First-principles data

AlGaBAs3 [Imm2, orthorhombic], (100) facet, 5.6 Å film
functional: PBEsol
γ_surf: 0.82 J m-2

TaZrTiSe6, cadmium dopant on a titanium site in a sheet, 1 in 4
functional: HSE06
remark: doubtful: it includes the strain energy of another functional's geometry
ΔE_sub: 2.80 eV

Fe3Ge [Fm-3m], Cu substituting for Fe (next to 8 Fe), 4.17% Cu
functional: r2SCAN
density of states within about 0.4 eV of the Fermi energy: 0.754 states/eV per atom
DOS spin polarization near E_F: -51.15 %
total magnetic moment per cell: 55.57 Bohr magnetons
highest spin magnetic moment among all atomic sites: 2.760 Bohr magnetons

MnAg2I4 [P-42m, tetragonal], gallium dopant on a manganese site, 1 in 4
functional: r2SCAN+D3(BJ)
ΔE_sub: 1.82 eV

Nb3ReSe8, Ta substituting for Nb (site 3 of 3) in a sheet, 1 in 9
functional: HSE06
remark: doubtful: the cell isn't fully relaxed
ΔE_sub: 0.13 eV

Au2Rb4O [C2/m, monoclinic], (010) facet, 6.5 Å film
functional: HSE06
nearest-neighbor distance averaged over all atoms: 2.731 angstrom
film thickness measured between the outermost atomic centers: 5.272 angstrom
minimum nearest-neighbour distance: 2.530 angstrom

Ir2V4NbZr [Pm, monoclinic]
functional: MS1
remark: doubtful: it includes the strain energy of another functional's geometry
E_mix (ref. ZrNb5Ir2 and ZrV5Ir2, both P-4m2): 15.79 meV atom⁻¹

CdLaCsTe3 [Cmcm, orthorhombic], neutral tellurium-site vacancy (5-fold site), 36-atom cell
functional: N12
computed largest gap near E_F: 1.214 eV
computed HOMO-LUMO energy gap ΔE_HL: 1.214 eV

AlRh5Ti4 [P4/mmm, tetragonal], (101) facet, 11.5 Å film
functional: PBEsol
WF: 3.90 eV

VTa3Hf2C6 [P3m1, trigonal], neutral carbon-site vacancy (site 2 of 6), 48-atom cell, from the pure elements
functional: PBEsol
defect formation energy: 1.15 eV

Ti3HfO8 [Cm, monoclinic], neutral titanium-site vacancy (site 1 of 3), 36-atom cell
functional: r2SCAN
total magnetic moment per cell: 3.999 Bohr magnetons
highest spin magnetic moment among all atomic sites: 0.711 Bohr magnetons

Zn4Pd3Ir [P4/mmm, tetragonal]
functional: PBEsol
density of states within about 0.4 eV of the Fermi energy: 0.293 states/eV per atom

ZnIr4Ca2Ge3 [C222, orthorhombic], gallium dopant on a germanium site (5-fold site), 1 in 9
functional: HSE06
density of states within about 0.4 eV of the Fermi energy: 0.272 states/eV per atom

GeBiSbTe4 [P2, monoclinic], neutral antimony on the bismuth site (site 1 of 2), 28-atom cell
functional: HISS
remark: doubtful
computed largest gap near E_F: 0.460 eV
computed HOMO-LUMO energy gap ΔE_HL: 0.460 eV
measured: undoped GeBiSbTe4 (trigonal, R-3m): band gap = 0.2 eV

PtIr2 [P-3m1, trigonal], palladium dopant on a platinum site, 1 in 9
functional: vdW-DF2
remark: doubtful: it includes the strain energy of another functional's geometry
ΔE_sub: -0.04 eV

CaBa2SeO6 [Fm-3m, cubic], (110) facet, 8.7 Å film
functional: r2SCAN
computed E_gap: 2.27 eV